{"formula": "CaCuB", "sg": "P-6m2", "xc": "PBEsol", "minimum optical phonon frequency ω_min at the Γ point (imaginary modes negative) [cm⁻¹]": 172.7}
{"formula": "Cu2WTa", "sg": "Pm", "xc": "PET-OMat-S (machine-learned potential)", "polycrystalline shear modulus in the Voigt-Reuss-Hill approximation [GPa]": 50.39, "modulus of elasticity (Hill average) [GPa]": 139.4, "ν (Hill average)": 0.383, "aggregate compressional wave velocity VP [km s⁻¹]": 4.350, "polycrystalline shear wave velocity [km s⁻¹]": 1.892, "θD from the mean sound velocity [K]": 260.9}
{"formula": "Sc4Zn3CuSn4", "sg": "Imm2", "xc": "r²SCAN", "theoretical density [g/cm³]": 6.475, "mean nearest-neighbour (NN) spacing [angstrom]": 2.752, "cell parameter a [angstrom]": 4.532, "lattice constant b [angstrom]": 13.23, "c-axis lattice parameter [angstrom]": 7.823, "average distance from the Cu site to its 3 nearest neighbors [angstrom]": 2.579}
{"formula": "Sc2SSe2", "sg": "Immm", "xc": "MACE-MPA-0 (machine-learned potential)", "minimum optical phonon frequency ω_min at the Γ point (imaginary modes negative) [cm⁻¹]": 90.56}